Computed values

At the rVV10 level, Cl substituting for Se (next to 1 Ti and 2 Zr) in ZrTiSe4 [P2/m] (1 in 16) shows a DOS within ~0.4 eV of E_F of 0.406 states/eV per atom.
At the HISS level, Au_Si in orthorhombic NiSi (nickel monosilicide) [Pmmn, #59] (1 of 16 replaced) shows a DOS within ~0.4 eV of E_F of 0.135 states/eV per atom.
At the MS-PBEl level, Ti3Ir3Si2Ge [P-6] shows a DOS within ~0.4 eV of E_F of 0.626 states/eV per atom.
At the EV93 level, Ta_Pt (q = 0) in tetragonal TaFePt₂ [I4/mmm, #139] (periodic cell with 36 atoms) shows a DOS within ~0.4 eV of E_F of 0.655 states/eV per atom, a spin polarisation near the Fermi level of -30.88 %, a total spin moment m_s of the cell of 20.23 μB and a max. atomic spin moment m_s of 2.600 μB.